First-principles data

## non-crystalline HfO2 carrying 6.7 fluorine atoms per nm² of surface, surface Hf atom (bonded to 3 O and 3 F, and to Br of the adsorbate; 2.7 Å below the adsorbate-free surface's top heavy atom) beside intact adsorbed HBr, 0.84 nm⁻² coverage
r²SCAN on r²SCAN+rVV10 geometries results
remark: one small patch, and a learned potential made the glass; the surface is metastable, as it has a lower form; at best metastable, as a reacted form is lower; a bond of the surface opens
Bader charge of Hf (ground state): 2.65 e
Bader charge of Hf (with the core hole, counting its charge): 2.79 e